{"formula": "Sb adsorbed on a freestanding phosphorene monolayer", "xc": "rev-vdW-DF2", "remark": "not checked against measurements", "E^f[X^0] with μ_Sb fixed at bulk elemental Sb [eV]": 1.69}
{"formula": "amorphous In2O3", "case": "O atom (bonded to 4 In at 2.05 to 2.31 Å), defect-free, quenched sample 3", "xc": "r²SCAN", "remark": "such values missed their lab check; a learned potential made the glass", "NQCC C_Q for ¹⁷O [MHz]": 2.37, "electric field gradient asymmetry parameter": 0.74}
{"formula": "gaseous NbH3Cp2", "xc": "PBE0-D3(BJ)", "μD [D]": 2.32, "HOMO energy (E_HOMO) [eV]": -6.51, "calculated ΔE_HOMO-LUMO [eV]": 6.23, "zero-point vibration energy [kJ/mol]": 506.1, "standard absolute entropy, 298 K [J/(mol K)]": 394}
{"formula": "amorphous In-Ga-Zn oxide (In:Ga:Zn = 1:2:1)", "case": "Ga atom (bonded to 4 O at 1.79 to 1.90 Å) (the higher in coupling of 2 such), defect-free, quenched sample 1", "xc": "LAK on r2SCAN geometries", "remark": "such values missed their lab check; a learned potential made the glass; the sign means little, as η is near 1", "quadrupole interaction constant C_Q of the ⁷¹Ga nucleus [MHz]": 30.7}